DFT results

Crystal & Case & Method & Remark & ZPE-uncorrected reaction energy (electronic energies only) [eV] & ΔrG at 200 °C, pi = 1 bar for every gas [eV] & ΔrG at 300 °C, pi = 1 bar for every gas [eV] & ΔrG at 400 °C, pi = 1 bar for every gas [eV] \\
\hline
the reaction Ni(acac)2(g) → Ni(s) + 3 C2H4(g) + 4 CO(g) + H2(g) & acac: acetylacetonate & optB88-vdW//rev-vdW-DF2 & this method missed its lab check, putting depositions too far uphill & 6.69 & 0.76 & -0.32 & -1.40 \\